Computed values

GeSSe (space group P3m1) / rev-vdW-DF2 / elastic constant C44 10.32 GPa
Cd₃HgZnS₅ (space group Cm) / PBE / hole mass (harmonic mean over directions) 0.287 m_e
CoAs₆Te₂ (space group P-62m) / r²SCAN (remark: doubtful) / density of states at the Fermi level 0.530 states/eV per atom
NiCu (space group I4₁/amd) / LDA (remark: doubtful) / density of states within about 0.2 eV of the Fermi level 1.141 states/eV per atom
LiICl2 (space group R-3m) / r2SCAN+SOC / theoretical smallest direct gap 2.254 eV
wurtzite cadmium selenide, +0.8% biaxial strain in the (11-20) plane / PBEsol / lowest optical phonon at the zone centre (negative if imaginary) 31.79 cm⁻¹
akimotoite (magnesium metasilicate) / HSE06@PBE / theoretical smallest direct gap 7.775 eV; vs experiment: MgSiO3 (enstatite, Pbca): band gap 8.8 eV (300 K, normal-incidence specular reflectance)
Pt2Si (space group I4/mmm), +0.5% uniaxial strain along [001] / LDA / density of states within about 0.2 eV of the Fermi level 0.239 states/eV per atom / mean Fermi velocity 10.91 10⁵ m/s / energy relative to the unstrained cell 0.203 meV/atom / uniaxial stress, positive in tension 0.896 GPa
Fe₃Co₃Mg₂C₂ (space group P4mm), +1% uniaxial strain along [110] / PBEsol / magnetic moment 0.5 μB per atom
Sc2Ge2Te5 (space group P-3m1) / vdW-DF-cx (remark: doubtful: it includes the strain energy of another functional's geometry) / formation energy -0.7 eV per atom
indium arsenate (space group P3₁21) / r²SCAN / theoretical band gap 3.0 eV
WSnTe₄ (space group P-6m2) / LDA / lowest optical phonon at the zone centre (negative if imaginary) 14.72 cm⁻¹
MnNi (space group Amm2), +3% uniaxial strain along [010], other dimensions held / optB88-vdW / largest spin moment on one atom 2.560 μB / energy relative to the unstrained cell 4.644 meV/atom / uniaxial stress, positive in tension 3.468 GPa
ZrTi₄N₅ (space group R-3m), +1.6% biaxial strain in the (0001) plane, other dimensions held / LDA / density of states within about 0.2 eV of the Fermi level 0.405 states/eV per atom / energy relative to the unstrained cell 10.22 meV/atom / mean in-plane stress, positive in tension 10.57 GPa
TiSiC2 (space group P63mc) / PET-MAD-S 1.6+D3(BJ) (machine-learned potential) / formation energy -0.3 eV per atom
SnHgSe₂ (space group P-6m2) / rev-vdW-DF2 / formation energy -0.1 eV per atom